Simulation summary

GaAl2P2As (P3m1) / PBE0 / theoretical smallest valence-to-conduction band gap at the same k-point: 3.108 eV